Simulation summary

At the rev-vdW-DF2//r2SCAN+rVV10 level, (cyclopentadienyl)trimethoxohafnium adsorbed on a full inhibitor layer of acetic acid (bound by AcOH → C2H3O2* + ½ H2; 7.6 per nm²), less one molecule per cell, on bare ruthenium(0001) (surface cell area 1.57 nm²) (remark: not checked against measurements) shows a molecular adsorption energy (negative if bound) of -0.64 eV.